First-principles data

crystal; space group; case; functional; remark; result
Zn12As7Te2; C2/m; -; DFT-PBEsol; -; volume 21.4 Å³ per atom
CsRbSn2I5Br; Pmc21; -; r2SCAN+rVV10; -; theoretical band gap 1.00 eV
Nd2IrCu; P21/m; -; DFT-r2SCAN; -; "density 9.71 g/cm³; energy above competing phases -13 meV/atom; states at Fermi level 0.67 per eV per atom"
Pb4ZrTiO12; P21/c; -; r2SCAN+rVV10; -; volume 13.1 Å³ per atom
CoNi7Si8; P-1; (1-10) face, NSP calculation; DFT-r2SCAN; -; surface energy 1.95 J/m²
WMo2Ni3Pd3; Pmmm; -; DFT-r2SCAN; -; net moment 0.00 μB per atom
MgAl2SiP4; Pc; -; DFT-r2SCAN; -; energy of formation -0.61 eV per atom
YbNiInGa; Pnma; -; DFT-r2SCAN; -; theoretical band gap 0.00 eV
HfNF; Pmmn; (001) surface; r2SCAN+rVV10; -; "semilocal ionisation energy 5.55 eV; semilocal electron affinity 2.86 eV"
NiSi5P4; I-4; -; r2SCAN+rVV10; -; net moment 0.00 μB per atom
Zr3Al2N; P4_132; helium in an interstitial position (He_i); DFT-r2SCAN; -; "binding energy of one added He atom -3.05 eV; volume that one added He atom takes up 7.1 Å³; change of the cell's net moment with one He atom added -1.19 μB"
LaCoSn2; Cmcm; -; DFT-r2SCAN; -; energy of formation -0.52 eV per atom
Ga(SO4)F; C2/c; -; r2SCAN+rVV10; -; volume 11.4 Å³ per atom
Pb8Bi9Te9; Amm2; NSP calculation; r2SCAN+rVV10; -; energy of formation -0.28 eV per atom
YSiTe3; P-1; -; r2SCAN+rVV10; -; theoretical band gap 1.52 eV
α-Cs2MoO4; -; -; DFT-r2SCAN; -; "hole self-trapping energy 0.89 eV; depth of the self-trapped hole's level 2.69 eV"
Zn7HfPO4N5; Cc; -; DFT-HSE06; -; energy of formation -1.03 eV per atom
Chevrel-phase TmMo6S8; -; -; DFT-r2SCAN; -; "shear modulus 46 GPa; Young's modulus 120 GPa"
W2Mn4Si5; Ibam; -; DFT-r2SCAN; -; bulk modulus 178 GPa
Li4Sr4Sb3As; Pm; -; DD-RSH-CAM with spin-orbit coupling; -; theoretical band gap 1.26 eV
SnGe2O4; P42/mbc; -; DFT-r2SCAN; -; theoretical least direct gap 2.08 eV
ordered Ta0.5Nb2.5Se4; Pm; -; DFT-r2SCAN; -; net moment 0.00 μB per atom
Sr6MgCo2WO14; P4/n; -; r2SCAN+U; the magnetic order is undecided; "largest atomic moment 2.50 μB; magnetisation 0.23 T; size of the spin polarisation at Fermi level 99 %; lead of parallel spins over the best other order 0.0 meV per magnetic atom"
InGaF4; Pnma; (001) surface; DFT-r2SCAN; -; surface energy 0.18 J/m²